rev-vdW-DF2 predicts that SiN(CH3)2* on ScSi(010) (Sc/Si termination, cell with c < a < b) has a shortest bond from adsorbate N to surface Sc of 2.32 Å, a shortest bond from adsorbate Si to surface Si of 2.32 Å, a shortest bond from adsorbate Si to surface Sc of 2.86 Å, a C-N bond length within the adsorbate of 1.48 Å and a N-Si bond length within the adsorbate of 1.92 Å.